Computed values

tantalum(III) nitride (space group P-6m2, hexagonal), (10-10) cleavage through a layer of substitutional Ru on Ta sites, WC-type, 1/4 Ru per primitive surface cell (2.95 per nm²), neutral, cleavage plane between layers spaced 1.70 Å, one side N-terminated, the other Ta-terminated / DFT (r2SCAN) (remark: r2SCAN probably overstates the clean faces' magnetism) / rigid decohesion energy at an opening of 0.25 Å: 0.618 J m⁻² / rigid decohesion energy at an opening of 0.45 Å: 1.574 J m⁻² / rigid decohesion energy at an opening of 0.65 Å: 2.562 J m⁻² / rigid decohesion energy at an opening of 0.9 Å: 3.608 J m⁻² / rigid decohesion energy at an opening of 1.4 Å: 4.839 J m⁻² / rigid decohesion energy at an opening of 2.2 Å: 5.342 J m⁻²
a-In–Ga–Zn–O with cation ratio In:Ga:Zn = 3:1:2, O atom (bonded to 3 In and 1 Ga; 2.99 Å from the defect) at an O vacancy with one H 2.0 Å away (charge -1; as H on metal; the missing O was bonded to 3 In; the metals nearest to the vacant site are In at 1.7 Å, In at 1.7 Å, In at 2.2 Å, Ga at 3.6 Å and Ga at 3.6 Å) / DFT (r2SCAN) (remark: such values missed their lab check; a learned potential made the glass; metals trap two of the electrons, and in HSE06 such forms are almost never as stable as charge +1; the sign means little, as η is near 1) / electric quadrupole coupling constant C_Q of the O-17 nucleus: 1.54 MHz / EFG asymmetry parameter η: 0.99
Mo(NH2)Br4_ads + H_ads → Mo(NH2)Br3_ads + HBr_ads on Mo2N(001) (β phase, Mo/N-terminated) / RPBE//rev-vdW-DF2 (remark: the path's real top is probably higher; only an estimate, as no saddle converged) / reaction barrier referenced to the separately adsorbed reactants: 2.57 eV
interstitial O near the interface of amorphous Al2O3 on amorphous InGaZnO4, 5.0 Å into the amorphous Al2O3 from interface 2, bonded to 1 O at charge +2, bonded to 3 Al at charge -2, Fermi level at the VBM of amorphous InGaZnO4, against O2 molecules / DFT (r2SCAN) (remark: one site in one model; not checked against measurements) / formation energy (q = 0): 0.60 eV
Zn/Si co-substituted Al0.75Sc0.25N in the layered hexagonal phase, kept flat, with cation-site fractions of 4.17% and 4.17%, respectively, fully relaxed, single Al32Sc12Si2Zn2N48 SQS / r2SCAN+rVV10 (remark: not checked against measurements) / unit-cell edge length a: 3.391 Å / c: 4.259 Å
magnesium monoxide, sodium–vacancy defect pair (NaMg–VMg), charge 0, spin 3/2, about Cs symmetry, nucleus: O with 4 Mg at 2.02 to 2.17 Å and 1 Na at 2.25 Å, with the most spin, mean of 2 alike / r2SCAN on HSE06 geometries (remark: in a test radical the isotropic part was over 25% off the all-electron value) / isotropic ¹⁷O hyperfine constant A_iso: -26.7 MHz / axial component of the ¹⁷O hyperfine tensor, (A∥ − A_iso)/2: -33.1 MHz
monoclinic HfO2 (space group P21/c), In on Hf's site next to Nb on Hf's site, charge +1, spin 1/2, about C1 symmetry, nucleus: O with 2 Hf at 2.14 to 2.23 Å and 1 In at 2.21 Å, with the most spin / hybrid DFT (HSE06) / Np↑ − Np↓ in the atom's PAW sphere: 0.673 electrons
amorphous SiO2 with 4.1 OH per nm², band of the Si-O stretch of O bonded to Hf and Si (mixed with the Si-O stretch of OH bonded to Si; the higher in wavenumber of 2 such; one mode per cell) at the reacting site after the step O-H* + (O)2Hf(C5H5)(NMe2)* → (O)3Hf(C5H5)* + HNMe2 (earlier: HfCp(NMe2)3 binds at O-H and loses NMe2 as HNMe2, then the grafted group loses NMe2 as HNMe2 to another O-H), 1.5 nm² cell / r2SCAN+rVV10 (remark: such values missed their lab check in r2SCAN+rVV10; one small patch, and a learned potential made the glass; the product may have lower forms) / harmonic normal-mode frequency: 1022 cm-1 / harmonic freq. (deuterated, H → D): 1017 cm-1
thermal ALD of Rh on Rh(111) using RhH(PF3)4 and N2H4, doses: 10 Pa for 2 s then 100 Pa for 10 s, with 5 s purges / a mean-field microkinetic model on rev-vdW-DF2 (worse than guessing on published processes) (remark: this model missed its lab check; no growth of Rh, with solid Rh2P favoured; that may be false, as this functional puts deposition too far uphill; the precursor alone deposits more if its residues can form a compound; not yet steady) / net number of Rh atoms deposited per unit area per cycle at 200 °C: 0.043 atoms/nm²
a-In–Ga–Zn–O with cation ratio In:Ga:Zn = 2:1:3, In atom (bonded to 6 O; 3.94 Å from the defect) at an O vacancy holding two H (charge +2; as one H on metal and a hydroxyl; the missing O was bonded to 1 Ga and 3 Zn; nearest metals Zn at 1.9 Å, Zn at 2.0 Å, Zn at 2.3 Å, Ga at 3.1 Å and Zn at 3.4 Å) / LAK on r2SCAN geometries (remark: such values missed their lab check, which had only other elements; a learned potential made the glass) / ¹¹⁵In C_Q: 140 MHz
Si•(Si₂Ge) dangling bond near the SiO2/Si0.5Ge0.5(001) interface with the Si0.5Ge0.5 held to the Si in-plane lattice, 0.8 Å into the Si0.5Ge0.5 from interface 2, total charge 0, reaction: Si-H + NH3 → Si-NH2 + H2 / RPBE (remark: one path at one site in one model; may include a change elsewhere in the stack; not checked against measurements) / E(initial) w.r.t. isolated passivated site (q = 0) + gas-phase NH3: 1.47 eV / ETS − [E(neutral passivated site) + E(NH3, gas)]: 2.45 eV / product-state energy referenced to the isolated neutral passivated defect and gaseous NH3: 1.44 eV
Si–N bond-breaking reaction between NH2O⁻ and a cluster mimicking silicon nitride (SiF3-N(SiH3)2) under aqueous conditions, extra explicit waters: 3, etchant: 1 M, mechanism: associative / ωB97M-V/C-PCM//B3LYP-D4 (remark: this method missed its lab check; the change with temperature is unreliable; ωB97M-V's Si-N barriers are far below those from measured etch rates) / lg(k/s⁻¹) per bond from Eyring theory at 80 °C and c(etchant) = 1 mol/L: 4.8
Cu (space group Fm-3m), free-standing 1.14 nm thick (110) film, 9 atomic layers, with 5.5 Cl atoms/nm² adsorbed in an ordered layer on the top face / DFT (r2SCAN) (remark: not checked against measurements) / adsorption energy per Cl atom relative to ½ Cl2 (negative = bound, no ZPE): -2.36 eV
polar orthorhombic HfO2 (space group Pca2_1) with 6.25% of the cations replaced by Y and 6.25% by V, zero stress, single Hf28Y2V2O64 SQS cell, homogeneous polarization switching with polar and spacer layers interchanged / DFT (LDA) (remark: not checked against measurements) / energy difference between the reversed and initial states at fixed dopant positions: -1.3 meV per formula unit / spontaneous polarization Ps (half the switched charge along c): 53.8 μC/cm2
bare Ag(111) surface, reaction AlMe3 → AlMe2* + Me* (dissociative adsorption), surface cell area 1.15 nm² / RPBE//r2SCAN+rVV10 (remark: not checked against measurements) / adsorption energy before reaction, E(adsorbed) − E(separated): 0.39 eV / energy of reaction, from isolated reactants to product: 1.10 eV
ZrSiO4 (space group I41/amd), F on O's site next to a vacancy of Zr, charge 0, spin 1/2, about C1 symmetry, nucleus: O with 1 Si at 1.61 Å and 2 Zr at 2.14 to 2.28 Å, 2.71 Å from the atom with the most spin / DD-PBE0 on HSE06 geometries (remark: this charge is never the stable one; the sign means little, as η is near 1) / electric quadrupole interaction constant eQV_zz/h of O-17: -2.71 MHz